formula, symmetry, system, theory, remark, E_vac − E_CBM [eV], experiment
(001) PbF2 surface, #92, slab thickness = 8.0 Å, r²SCAN, -, 1.77, -
Cd3SSe2, I-4m2, "(100) surface, 6.5 Å film", GGA-PBEsol, -, 4.21, -
(11-20) Ga3PAs2 surface, #156, slab thickness = 3.9 Å, GGA-PBE, -, 3.62, -
(100) rutile GeO2 surface, -, slab thickness = 8.9 Å, GGA-PBE, -, 6.11, -
Al2GaAs3, Imm2, "(010) surface, 6.1 Å film", GGA-PBE, -, 4.83, -
(010) Mg4CdO5 surface, #71, slab thickness = 6.6 Å, PBE+D3, -, 2.68, -
(100) ZnSnO3 surface, #12, slab thickness = 12.6 Å, HSE06@PBE, -, 5.29, -
(010) B4N3P surface, #8, slab thickness = 4.1 Å, GGA-PBEsol, -, 4.59, -
(11-20) Cd2SSe surface, #160, slab thickness = 4.2 Å, PBE+D4, -, 3.76, -
Ga4AlP5, R3m, "(11-20) surface, 5.8 Å film", GGA-PBEsol, -, 5.13, -
β-cristobalite SiO2, I-42d, "(110) surface, 10.7 Å film", PBE0@PBE, -, 3.66, "SiO2 (amorphous): electron affinity 0.9 eV (300 K, approximate)"
AuAlSe2, Pmn21, "sheet, 2 layers", PBE+D3(BJ), -, 4.26, -
Al5PAs4, Imm2, "(100) surface, 4.0 Å film", LDA, -, 3.96, -
BiSb3Te6, #8, "ultrathin sheet, 2L", PW91, -, 4.37, -
SnBiSbTe4, R3m, "sheet, 2 layers", r2SCAN+rVV10, doubtful, 4.39, -
SnPtTeSSe2, -, sheet, r²SCAN, doubtful, 4.48, -
(001) theta-Al2O3 surface, -, slab thickness = 10.9 Å, PBE+D3(BJ), -, 3.96, Al2O3 (amorphous): electron affinity 3 eV
(111) antifluorite Li2Se surface, #225, slab thickness = 13.7 Å, LDA, -, 1.66, -
(11-20) CaCd2As2 surface, #164, slab thickness = 8.7 Å, GGA-PBE, -, 3.73, -
1T-PtSSe, -, "ultrathin sheet, 2L", LDA, doubtful, 5.58, -
InSbSeTe2, #160, "ultrathin sheet, 3L", PBE+D3(BJ), doubtful, 4.93, -
(100) t-HfO2 surface, -, slab thickness = 7.1 Å, GGA-PBEsol, -, 2.10, HfO2 (phase not stated): electron affinity 2.5 eV
(11-20) Ga3AlP2As2 surface, #160, slab thickness = 3.9 Å, LDA, -, 3.90, -
(100) Ga2AlPAs2 surface, #119, slab thickness = 4.0 Å, GGA-PBEsol, -, 3.81, -
(010) Au2O3 surface, #43, slab thickness = 9.6 Å, BLYP, -, 6.10, -
(100) Ag3PS4 surface, #31, slab thickness = 11.3 Å, GGA-PBEsol, -, 3.85, -
(010) Tl3AsSe2S surface, #8, slab thickness = 4.8 Å, GGA-PBE, -, 2.56, -
(010) Ga3AlN4 surface, #8, slab thickness = 4.7 Å, GGA-PBEsol, -, 4.12, -
(11-20) Al2NP surface, #156, slab thickness = 7.0 Å, SCAN, -, 3.63, -
NbReS4, -, "Ta substituting for Nb in a sheet, 25% Ta", SCAN, -, 4.50, -
(11-20) Hg5S3Se2 surface, #160, slab thickness = 8.5 Å, GGA-PBEsol, -, 4.72, -
WSeTe, #164, "ultrathin sheet, 4L", rev-vdW-DF2, -, 3.67, -